PBE+D3(BJ) run on 1T-titanium diselenide, nanosheet, 1 layer finished: density of states within about 0.2 eV of the Fermi level = 0.303 states/eV per atom
PBE+D3 run on cubic Rb4Cl3F in Pm-3m, #221 finished: mean electron mass = 0.46 electron masses
DFT-PBEsol run on beta-yttrium pyrosilicate, neutral V_Si center, 33-atom cell finished: net spin moment of the cell = 2 μB, largest spin moment on one atom = 0.789 μB
PET-OMat-S+D3(BJ) (machine-learned potential) run on In5GaTe6, nanosheet finished: energy of formation = -0.21 eV per atom
DFT-PBEsol run on ordered ZrNCl0.75Br0.25, neutral V_Cl center (site 1 of 2) in a sheet, 36-atom cell, from the pure elements finished: defect formation energy = 4.09 eV
rSCAN run on hexagonal NiFe in P-6m2, #187, neutral Ni_Fe center, 36-atom cell finished: density of states within about 0.4 eV of the Fermi level = 0.775 states/eV per atom, spin polarisation near the Fermi level = -65.24 %, largest spin moment on one atom = 2.788 μB
MACE-MPA-0+D3(BJ) (machine-learned potential) run on hexagonal InTe (indium monotelluride) in P63/mmc, #194, nanosheet, 2 layers finished: cleavage energy = 0.29 J/m²
DFT-PBE run on orthorhombic BaTiO3 (BTO) in C2221, #20, neutral Ti_Ba center (site 1 of 2), 30-atom cell (remark: doubtful: the moment doesn't fit the electron count, so bands are partly filled on this k-mesh) finished: net spin moment of the cell = 1.631 μB, largest spin moment on one atom = 0.686 μB